First-principles data

MACE-MPA-0+D3(BJ) (machine-learned potential) run on 2H-SnS2 in P-3m1, #164, Bi on the Sn site, 1 of 9 replaced finished: substitution energy = 1.09 eV
DFT (r2SCAN) run on In3GaP4 in R3m, Se substituting for P (site 4 of 8), 1 in 24 finished: substitution energy = 0.41 eV
DFT (PBEsol) run on Tl3TaS4 in I-43m, #217, Pb on the Tl site, 1 of 12 replaced finished: substitution energy = 1.05 eV
r2SCAN+rVV10 run on Sr2MnPt7P3 in F222, #22, S on the P site (4-fold site), 1 of 6 replaced (remark: doubtful: it includes the strain energy of another functional's geometry) finished: substitution energy = -0.17 eV
hybrid DFT (HSE06) run on Nb6C3N in R3, #146, B on the C site (site 1 of 3), 1 of 12 replaced finished: substitution energy = 0.45 eV
PET-OMat-S (machine-learned potential) run on In3AsSb2 in P-4m2, #115, Si on the In site (site 3 of 4), 1 of 12 replaced finished: substitution energy = 0.98 eV
r2SCAN+rVV10 run on TiTaCr4 in F-43m, Zr substituting for Ti, 1 in 4 finished: substitution energy = 0.50 eV
DFT (LDA) run on Ag6SnSb in P4/mmm, #123, Mg on the Sn site, 1 of 4 replaced (remark: doubtful: it includes the strain energy of another functional's geometry) finished: substitution energy = -0.65 eV
DFT (PBEsol) run on Y7Ga3N2 in P2/m, #10, Hg on the Ga site (12-fold site), 1 of 6 replaced finished: substitution energy = 0.07 eV
hybrid DFT (HSE06) run on Mo2AlC in R3m, Nb substituting for Mo (site 2 of 2), 1 in 14 finished: substitution energy = -0.97 eV
DFT (r2SCAN) run on Lu3Au3Sb4 in I-43d, #220, Sc on the Lu site, 1 of 12 replaced finished: substitution energy = 0.37 eV
DFT (r2SCAN) run on Ca6SnO8 in Fm-3m, #225, Fe on the Sn site, 1 of 4 replaced finished: substitution energy = 2.38 eV
DFT (r2SCAN) run on HfSn3O8 in P2, #3, N on the O site (site 4 of 4), 1 of 16 replaced finished: substitution energy = 4.58 eV
DFT (r2SCAN) run on Sr2Zn5Ge3 in Cmm2, #35, Al on the Zn site (next to 1 Ge and 4 Zn), 1 of 15 replaced (remark: doubtful) finished: substitution energy = -0.02 eV
N12 run on ordered Ta0.5Nb0.5As0.5P0.5 in Cc, #9, Si on the As site (site 1 of 2), 1 of 8 replaced finished: substitution energy = 0.58 eV
r2SCAN+SOC run on TiSi4C5 in Imm2, #44, B on the C site (next to 4 Si), 1 of 25 replaced (remark: doubtful: it includes the strain energy of another functional's geometry) finished: substitution energy = 2.38 eV
MACE-MPA-0+D3(BJ) (machine-learned potential) run on ordered Sc0.25In0.25Ga0.5N in C2/m, #12, Si on the Ga site, 1 of 8 replaced finished: substitution energy = -0.47 eV
rVV10 run on NbWMoS6 in P3m1, #156, Se on the S site (site 1 of 6), 1 of 24 replaced finished: substitution energy = 0.67 eV
DFT (r2SCAN) run on Al3P2Sb in P3m1, #156, Si on the P site (site 1 of 2), 1 of 18 replaced (remark: doubtful) finished: substitution energy = 1.72 eV
DFT (r2SCAN) run on Nb2VW in P4/mmm, #123, Mn on the vanadium site, 1 of 8 replaced (remark: not the ground state; doubtful) finished: substitution energy = 0.13 eV
BLYP run on BaCa2Au2 in Cmc21, #36, La on the Ba site, 1 of 6 replaced (remark: doubtful: it includes the strain energy of another functional's geometry) finished: substitution energy = 0.44 eV
DFT (r2SCAN) run on Ba2MgRuO6 in Fm-3m, #225, Fe on the Mg site, 1 of 4 replaced (remark: not the ground state; doubtful) finished: substitution energy = 1.85 eV
rev-vdW-DF2 run on ordered TaSe1.5Te0.5 in P-6m2, #187, As on the Se site (site 3 of 3), 1 of 18 replaced finished: substitution energy = 1.62 eV
DFT (PBEsol) run on ScInGa2O6 in Cm, S substituting for O (next to 3 Ga), 1 in 18 finished: substitution energy = 1.76 eV